Task: estimate the r2SCAN result for a Zn atom (bonded to 4 O; 2.67 Å from the defect) at interstitial H (charge +1; as a hydroxyl; nearest metals Zn at 2.4 Å, Zn at 2.4 Å, In at 2.6 Å, Zn at 2.7 Å and In at 2.9 Å) in amorphous InGaZnO4 generated with a cooling rate of 3 K/ps (remark: such values missed their lab check; a learned potential made the glass).
Answer: ⁶⁷Zn NQCC (C_Q) 20.1 MHz and electric-field-gradient (EFG) asymmetry η 0.38

Q: What does r2SCAN give for an In atom (neighbours O at 2.05, 2.09, 2.13, 2.31 and 2.45 Å; nearest metal Zn at 2.96 Å; 5.03 Å from the defect) at an O vacancy (charge +1; the missing O was bonded to 2 In and 2 Zn; nearest metals In at 1.8 Å, Zn at 2.3 Å, In at 2.6 Å, Zn at 3.2 Å and Zn at 3.3 Å) in amorphous indium-zinc oxide (1:3 In:Zn) (remark: a learned potential made the glass; it may ionize in a larger cell; this form is never the stable one in HSE06)?
A: The local s spin magnetization inside the PAW sphere is 0.002 electrons, the α minus β p-electron population in the atom's PAW sphere is 0.000 electrons and the d component of the site-projected spin magnetisation (PAW sphere) is 0.001 electrons.

Q: What does scalar-relativistic r2SCAN give for an isolated pair of neutral Ti and V atoms (lowest electronic state found, relative to the separate atoms) (remark: not checked against measurements; r2SCAN's free Ti atom has a configuration that isn't the lowest in CCSD(T); r2SCAN's free V atom has a configuration that isn't the lowest in CCSD(T))?
A: The interatomic potential at 0.8 Å is 161.9 eV, the interatomic potential at 0.9 Å is 97.02 eV, the interatomic potential at 1 Å is 57.22 eV, the interatomic potential at 1.1 Å is 33.28 eV, the interatomic potential at 1.2 Å is 18.38 eV and the interatomic potential at 1.3 Å is 9.222 eV.

Q: What does HSE06 give for a Si_Al center in w-AlN (in its lowest form at each charge) (remark: not checked against measurements)?
A: The relaxation volume for q = +1, E_F at the VBM is -3.4 Å3, the relaxation volume in charge state +1 with the Fermi level at the conduction band minimum is 3.6 Å3, the gradient of formation energy against tensile biaxial strain, (001) plane, charge +1, p-type limit (E_F at VBM) is 176 meV/% and the strain coefficient of the formation energy for uniaxial stress along [100], tension positive, charge state q = +1, E_F = VBM is 62 meV/%.

Q: What does r2SCAN+rVV10 give for a full inhibitor layer of benzenethiol (bound by PhSH + NH2* → C6H5S* + NH3) on a-Si3N4 with an areal density of 4.3 per nm² for NH2 and 4.3 per nm² for NH (1.16 nm² cell, 3.4 molecules per nm²) (remark: one patch of a glass that a learned potential made; the slab has a lower form; this layer may not form)?
A: The diameter of the largest gap after removing the most weakly bound molecule is 4.0 Å, the fraction of surface area covered by the molecules' vdW spheres is 0.96, the diameter of the largest pinhole in the layer is 1.0 Å and the average adsorbate height above the surface (to the top atom of each molecule) is 4.1 Å.

Q: What does transition-state theory on rev-vdW-DF2//r2SCAN+rVV10 give for the reaction SiH2I2 → SiH2I* + I* at a full inhibitor layer of (dimethylamino)trimethylsilane (bound by SiMe3(NMe2) → SiC5H14N* + ½ H2; 2.0 per nm²) on clean W(110) (1.48 nm² cell, gas at 10 Pa) (remark: not checked against measurements; from a constrained structure, not a true saddle; other bonds change too; the inhibitors move aside, over an unknown barrier; the top may be a constrained point on the way into the layer; with estimated vibrations)?
A: The log10 of the net turnover frequency in s⁻¹ at 250 °C, neglecting competing reactions is -5.1, the log10 of the net turnover frequency in s⁻¹ at 400 °C, neglecting competing reactions is -4.2 and the log10 of the net turnover frequency in s⁻¹ at 550 °C, neglecting competing reactions is -3.5.

Task: estimate the PBEsol result for rock salt AlN with In on 4.17% of the cation sites (stress-free, one quasi-random Al46In2N48 cell) (remark: the same calculation in r2SCAN+rVV10 missed its lab check).
Answer: ΔE relative to wurtzite 266.5 meV per formula unit

Q: What does r2SCAN give for an In atom (with a share of the trapped electrons; neighbours O at 2.15, 2.16, 2.22 and 2.31 Å; nearest metal In at 2.82 Å; 2.38 Å from the defect) at interstitial H (charge -1; as a hydroxyl; nearest metals Zn at 2.3 Å, In at 2.4 Å, In at 2.7 Å, In at 2.8 Å and In at 3.0 Å) in amorphous InGaZnO_x (In/Ga/Zn molar ratio 3/1/2) (remark: a learned potential made the glass; metals trap two of the electrons, and in HSE06 such forms are almost never as stable as charge +1; includes a lasting rearrangement of the glass)?
A: The defect-induced increase in the s-electron population of the atom's sphere is 0.11.